Computed values

V₅CrFe₄ (P4/mmm, #123) / PET-OMat-S (machine-learned potential) / E_f -0.14 eV/atom